HSE06 at r2SCAN's lattice gives a S substitutional on C neighboring a S substitutional on C (S_C–S_C) in 4H-SiC (4H host, defect with charge +1 and Cs point-group symmetry) a mean distance from S to 3 Si neighbours (for the defect's S) of 2.160 Å.